compound & symmetry & case & method & V/N [Å3/atom] \\
\hline
Ca2CoO3F & Cmme & - & PBE+U & 12.6 \\
Al$_2$NP & No. 160 & under biaxial strain of -1.2% in the (0001) plane & vdW-DF-cx & 15.1 \\